Simulation summary

r²SCAN predicts that CuIr2Ru2 (P-3m1) has a mass per unit volume of 15.98 g/cm^3, a ΔE vs. competing phases of 35 meV atom⁻¹, an E_coh of 6.15 eV per atom and a DOS(EF) of 0.67 per eV per atom.
HSE06+D3 predicts that Pr2S2Se (Pnma) has a ΔHf of -2.35 eV per atom.
r²SCAN gives S24V13 (C2/m) a net spin moment of 0.46 μB per atom.
r²SCAN+rVV10 gives Ir2SSnTe2 (Pm) a mass per unit volume of 10.27 g/cm^3, a ΔE vs. competing phases of 14 meV atom⁻¹ and an E_coh of 4.84 eV per atom.